First-principles data

Calculations on tetragonal Sr4Ag4Te3SBr4 in I4mm with BEEF-vdW (remark: doubtful: it includes the strain energy of another functional's geometry) yield an energy of mixing from SrAgTeBr and SrAgSBr in the P4/nmm structure of 7.114 meV/atom.

With GGA-PBEsol, we obtain for Sr4Ag4TeS3Br4 in I4mm (remark: doubtful: the cell and its end members may not have kept one structure) an energy of mixing from SrAgTeBr and SrAgSBr in the P4/nmm structure of 8.448 meV/atom.